Calculated properties

With RPBE//r2SCAN+rVV10, we obtain for the reaction Cu* + ZrCl4(g) → [1 Zr in Cu's place, with 2 Cl adsorbed]* + CuCl2(g) at a top Cu atom (originally bonded to 3 O) on clean CuO(111) (1.39 nm² cell) (remark: not checked against measurements; a lower magnetic state may exist; its electronic state is in doubt; r2SCAN+rVV10 distorts this crystal's cell) a reaction energy of the conversion of -0.25 eV.